First-principles data

Formula, Symmetry, Case, Method, Remark, Result
"O vacancy near the interface between monoclinic HfO₂(001) and amorphous SiO₂, HfO₂ on top", -, "depth 1.5 Å into m-HfO₂ measured from interface 1, 3 Hf neighbours", HISS, one site in one model; one charge is only metastable; the same calculation in HSE06 missed its lab check, transition level above valence band of monoclinic HfO2 (-1/-2) 6.81 eV
alpha-alumina, -, "(Cl_O–Ge_Al) defect complex, charge 0, atom: Ge with 5 O at 1.95 to 2.42 Å and 1 Cl at 2.46 Å, part of the defect", PBEsol ΔSCF on r2SCAN geometries, such values missed their lab check, core-level Ge 2p binding-energy shift (relative to Ge on Al's site at charge +1) -2.22 eV
decomposition of surface-bound RhCl(CO)₂ to surface-bound Rh(CO)₂ and Cl on Rh(111) with 6.0 coadsorbed NH per nm², -, surface cell area 1.01 nm², optB88-vdW//rev-vdW-DF2, "the same calculation in rev-vdW-DF2 missed its lab check on clean surfaces' barriers; the barrier may be too high, as the path starts above the reactants' lowest state; the saddle has no imaginary mode on a rigid slab", "energy of the transition state relative to the gas-phase reactant -2.52 eV; energy of the transition state less that on the clean surface, both relative to the gas 0.78 eV"
"aqueous conversion of [MoCl3(OH)2(H2O)]⁻ (octahedral, triplet) to [MoOCl3(H2O)]⁻ (square pyramidal, singlet)", -, any H2O consumed or released counted as liquid water, PBE0-D3(BJ)/SMD//B3LYP-D4 with no outer waters, not checked against measurements, standard Gibbs energy change at 25 °C 22.5 kJ/mol
Cr solute at the (101̄2)[12̄10] symmetrical tilt grain boundary in hcp Ru, -, solute concentration at the boundary of 1 atom/0.69 nm², r2SCAN meta-GGA, not checked against measurements, free-surface segregation energy from a substitutional site in bulk Ru (negative if bound) (solute at its most stable site on either fracture surface) -0.47 eV
Ba₂Nb₅O₉, "P4/mmm, #123", DFT-r2SCAN optimised crystal structure, DFT (PBEsol), -, "product ρλ of resistivity and mean free path (constant mean free path, along a) 20.5 ×10⁻¹⁶ Ω m²; product ρλ of resistivity and mean free path (constant mean free path, along c) 120 ×10⁻¹⁶ Ω m²; product ρλ of resistivity and mean free path (constant mean free path, from the conductivity's mean over directions) 28.4 ×10⁻¹⁶ Ω m²"
"polar orthorhombic (Pca21) ZrO₂ with 12.5% Ce on the cation sites, the dopants clustered on neighbouring sites", -, "Zr₂₈Ce₄O₆₄ cell at zero stress, coherent polarization reversal in which polar layers become spacers and vice versa", r2SCAN+rVV10, this method missed its lab check; real films switch at far lower fields, intrinsic coercive field from the path's steepest slope (forward) 6.7 MV/cm; intrinsic coercive field from the path's steepest slope (backward) 4.3 MV/cm
interstitial H in amorphous In-Ga-Zn oxide (In:Ga:Zn = 3:1:1), -, "168-atom sample no. 3, Fermi level at the conduction band minimum, against ½H2", HISS, a learned potential made the glass; not checked against measurements, "formation energy at the most stable site (charge +1) -1.11 eV; formation energy at the most stable site (charge -1, counting only the hydride at -1) 0.82 eV"
a-InGaZnO₄ model prepared by cooling at 270 K/ps, -, "O atom (bonded to 1 In, 1 Ga and 2 Zn; 3.22 Å from the defect) at interstitial H (charge -1; as H on metal; nearest metals Zn at 1.7 Å, Zn at 1.7 Å, Zn at 2.4 Å, Zn at 2.5 Å and Zn at 3.0 Å)", LAK on r2SCAN geometries, "such values missed their lab check; a learned potential made the glass; usually not the lowest form at this charge; the sign means little, as η is near 1", quadrupole coupling C_Q of ¹⁷O 3.06 MHz
non-crystalline In–Ga–Zn oxide with [In]:[Ga]:[Zn] = 3:1:2, -, "In atom (bonded to 6 O at 2.06 to 2.39 Å), pristine, quenched model 7", LAK on r2SCAN geometries, "such values missed their lab check, which had only other elements; a learned potential made the glass", quadrupole coupling C_Q of ¹¹⁵In -259 MHz
gaseous LaCp2(hmds), -, hmds: bis(trimethylsilyl)amido, PBE0-D3(BJ), -, dipole moment 0.19 D; HOMO energy -6.27 eV; computed HOMO-LUMO gap 5.55 eV; zero-point energy 1034.6 kJ/mol; standard entropy at 298 K 732 J/(mol K); harmonic wavenumber of the strongest infrared band 1101 cm-1
"zinc-blende-type AlN alloyed with Ge, with cation-site fractions of 12.5% Ge and 4.17% compensating vacancies", -, "0 GPa, Al₄₀Ge₆N₄₈ quasirandom supercell, single configuration", HSE06 on r2SCAN+rVV10 geometries, not checked against measurements, highest filled level relative to the wurtzite phase's (aligned at the anions) -0.09 eV; lowest empty level relative to the wurtzite phase's (aligned at the anions) -0.67 eV